{"formula": "ZrCdCu2S2Se2", "sg": "Fmm2, orthorhombic", "xc": "HISS", "remark": "doubtful", "hole effective mass (harmonic mean over directions) [m0]": 1.032}
{"formula": "ordered LiSn0.5Ge0.5Se2", "sg": "Cm, monoclinic", "xc": "BEEF-vdW", "remark": "doubtful", "hole effective mass (harmonic mean over directions) [m0]": 0.522}
{"formula": "MgGeS2", "sg": "R-3m", "xc": "PBEsol", "hole effective mass (harmonic mean over directions) [m0]": 0.756, "arithmetic mean of the Voigt and Reuss shear moduli [GPa]": 45.55, "polycrystalline Young's modulus (Hill) [GPa]": 113.8, "c11 [GPa]": 135.8, "c12 [GPa]": 43.22}
{"formula": "Ta2Mg2O7", "sg": "Fd-3m, cubic", "xc": "MS1", "hole effective mass (harmonic mean over directions) [m0]": 1.587}